DFT results

formula & symmetry & lab value & method & result \\
\hline
K2NiF4-type Ca2O4Si & - & - & GW (G0W0@r2SCAN) & calculated lowest direct bandgap 8.28 eV; quasiparticle renormalization factor Z at the VBM 0.80; Z factor at the conduction band edge 0.85 \\
Ba4O12Ru3Sc & R-3m, no. 166 & - & HSE & calculated lowest direct bandgap 1.53 eV \\
Br8In2RbU & P2/m, no. 10 & - & HSE & calculated lowest direct bandgap 0.25 eV \\
C4H8ClLiO2 & P2_12_12_1, no. 19 & - & HSE & calculated lowest direct bandgap 7.12 eV; calculated E_gap with SO coupling 7.08 eV \\
thortveitite-type As2Cd2O7 & - & - & HSE & calculated lowest direct bandgap 4.18 eV; calculated E_gap with SO coupling 3.69 eV \\
CaFS2Sb & P4/nmm, no. 129 & - & HSE & calculated lowest direct bandgap 0.24 eV; calculated E_gap with SO coupling 0.14 eV; calculated min. direct gap (incl. SOC) 0.14 eV \\
MoS2Se4Te2W3 & P3m1, no. 156 & - & HSE & calculated lowest direct bandgap 0.32 eV; calculated E_gap with SO coupling 0.00 eV \\
Cl8CrGe2Na & P-1, no. 2 & - & HSE & calculated lowest direct bandgap 2.99 eV \\
CdF6Li2Mn & R3, no. 146 & - & HSE & calculated lowest direct bandgap 4.16 eV \\
Ba2BiMgSb & Cmc2_1, no. 36 & - & GW (G0W0@r2SCAN) & calculated lowest direct bandgap 1.53 eV; quasiparticle renormalization factor Z at the VBM 0.76; Z factor at the conduction band edge 0.77; calculated E_gap with SO coupling 1.19 eV; calculated min. direct gap (incl. SOC) 1.23 eV \\
NaZnPO4 & P21/c & - & HSE & calculated lowest direct bandgap 5.90 eV; calculated E_gap with SO coupling 5.86 eV \\
Li3Sr3La5O12 & Pm & - & HSE & calculated lowest direct bandgap 4.40 eV; calculated E_gap with SO coupling 4.28 eV \\
Al2O3 & Cmc2_1, no. 36 & Al2O3 (phase not stated): band gap = 9.0 eV; Al2O3 (α, R-3c): band gap = 8.8 eV (direct) & HSE & calculated lowest direct bandgap 6.06 eV; calculated E_gap with SO coupling 6.05 eV \\
F6KRb2Ru & C2/m, no. 12 & - & HSE & calculated lowest direct bandgap 2.67 eV \\
C16H18N4O2 & P-1, no. 2 & - & HSE & calculated lowest direct bandgap 4.70 eV; calculated E_gap with SO coupling 4.65 eV \\
Au2GaInTe4 & I-4, no. 82 & - & HSE & calculated lowest direct bandgap 0.19 eV; calculated E_gap with SO coupling 0.00 eV \\
K2MgO6Pd2 & C2/m, no. 12 & - & HSE & calculated lowest direct bandgap 3.45 eV; calculated E_gap with SO coupling 3.24 eV \\
K2Pt & Fm-3m, no. 225 & - & HSE & calculated lowest direct bandgap 2.32 eV; calculated E_gap with SO coupling 1.80 eV; calculated min. direct gap (incl. SOC) 1.87 eV \\
Bi3NbO7 & P-1, no. 2 & - & HSE & calculated lowest direct bandgap 3.78 eV; calculated E_gap with SO coupling 3.23 eV; calculated min. direct gap (incl. SOC) 3.33 eV \\
Cm(BF4)3 & P6_3/m, no. 176 & - & HSE & calculated lowest direct bandgap 8.62 eV; calculated E_gap with SO coupling 6.88 eV \\
AgBaNbSe4 & P2_1/m, no. 11 & - & r2SCAN+rVV10 & calculated lowest direct bandgap 1.69 eV \\
AgMo2O8Pu & I-4, no. 82 & - & HSE & calculated lowest direct bandgap 2.32 eV \\
Co7Na4O24P6 & Cm, no. 8 & - & HSE & calculated lowest direct bandgap 4.10 eV \\
CsFeO12P4 & P2_1, no. 4 & - & r2SCAN+U & calculated lowest direct bandgap 2.89 eV \\